DFT results

Formula & Case & Functional & Remark & Energy required to break the bond at T = 0 K [eV] \\
\hline
gas-phase dissociation Rh(Me-amd)(CO) → Rh(Me-amd) + CO & Me-amd: N,N'-dimethylacetamidinato & ωB97M-V//ωB97X-D3(BJ) & not checked against measurements; far from the other functionals; a ground state's spin is unsure & 2.15 \\
homolytic cleavage of the Se–Br bond in gaseous SeBr & - & B2GP-PLYP-D3(BJ)//ωB97X-D3(BJ) & not checked against measurements & 2.25 \\
gas-phase dissociation Zr(OMe)3(SMe) → Zr(OMe)3 + SMe & - & PBE0-D3(BJ)//ωB97X-D3(BJ) & not checked against measurements & 3.57 \\
the gas-phase dissociation P(NH2) → P + NH2 & - & CCSD(T)//ωB97X-D3(BJ) & not checked against measurements; a ground state's spin is unsure & 2.99 \\
cleavage of the TiH$_3$–Cl bond in gas-phase TiH$_3$Cl & - & r2SCAN-D4//ωB97X-D3(BJ) & not checked against measurements & 4.69 \\
the gas-phase dissociation C3H8 → nPr + H & parent molecule: propane & B2GP-PLYP-D3(BJ)//ωB97X-D3(BJ) & not checked against measurements & 4.20 \\
Mg(OH) + OH dissociation channel of the isolated Mg(OH)$_2$ molecule & - & CCSD(T)//ωB97X-D3(BJ) & not checked against measurements & 4.74 \\
the gas-phase dissociation GaH3(AsH3) → GaH2(AsH3) + H & - & B2GP-PLYP-D3(BJ)//ωB97X-D3(BJ) & not checked against measurements & 3.38 \\
the gas-phase dissociation GaMe2(AsH3) → GaMe2 + AsH3 & - & r2SCAN-D4//ωB97X-D3(BJ) & not checked against measurements & 0.28 \\
gas-phase dissociation InCpMe2 → InCpMe + CH3 & - & ωB97M-V//ωB97X-D3(BJ) & not checked against measurements & 2.55 \\
gas-phase dissociation SnMe(OMe) → SnMe + OCH3 & - & PBE0-D3(BJ)//ωB97X-D3(BJ) & not checked against measurements & 3.19 \\
gas-phase dissociation SiMe2I → SiMeI + CH3 & - & CCSD(T)//ωB97X-D3(BJ) & not checked against measurements & 2.37 \\
TaCl$_4$ + NH$_2$ dissociation channel of the isolated TaCl$_4$(NH$_2$) molecule & - & r2SCAN-D4//ωB97X-D3(BJ) & not checked against measurements & 3.61 \\
gas-phase dissociation 1,3-C4H6 → CH2CHCCH2 + H & parent molecule: 1,3-butadiene & r2SCAN-D4//ωB97X-D3(BJ) & not checked against measurements & 3.94 \\
gas-phase dissociation Hf(OMe) → Hf + OCH3 & - & PBE0-D3(BJ)//ωB97X-D3(BJ) & not checked against measurements; an atom's spin-orbit lowering may be too small & 5.08 \\
gas-phase dissociation InMe2(OPh) → InMe2 + OPh & - & PBE0-D3(BJ)//ωB97X-D3(BJ) & not checked against measurements & 2.75 \\